Computed values

Sr3Pt2Sn4 (C2/m), 119Sn Mössbauer spectrum; r2SCAN meta-GGA; ⟨δ⟩ relative to CaSnO3 or SnO2 2.01 mm/s
BiSn3Te4 (R-3m), 119Sn Mössbauer spectrum; r2SCAN+rVV10; ⟨δ⟩ relative to CaSnO3 or SnO2 3.38 mm/s
hexagonal Mg4RhPtSn2 (P-6m2), 119Sn Mössbauer spectrum; r2SCAN meta-GGA; ⟨δ⟩ relative to CaSnO3 or SnO2 1.68 mm/s
orthorhombic La3Pt2Sn7 (Cmmm), 119Sn Mössbauer spectrum; r2SCAN meta-GGA; ⟨δ⟩ relative to CaSnO3 or SnO2 2.05 mm/s
tetragonal La2Ni3PdSn4 (P-4m2), 119Sn Mössbauer spectrum; r2SCAN meta-GGA; ⟨δ⟩ relative to CaSnO3 or SnO2 1.72 mm/s
monoclinic Ca2GaSn2 (C2/m), 119Sn Mössbauer spectrum; r2SCAN meta-GGA; ⟨δ⟩ relative to CaSnO3 or SnO2 2.05 mm/s
Sc3ZrSn2N2 (P3m1), 119Sn Mössbauer spectrum; r2SCAN meta-GGA; ⟨δ⟩ relative to CaSnO3 or SnO2 2.11 mm/s
monoclinic Sc3FeSn3 (C2/m), 119Sn Mössbauer spectrum; r2SCAN meta-GGA; ⟨δ⟩ relative to CaSnO3 or SnO2 1.80 mm/s